DFT results

Pu2Cs3Br5Cl2 [#139] by r2SCAN+rVV10 -> states at Fermi level with spin-orbit coupling 1.47 per eV per atom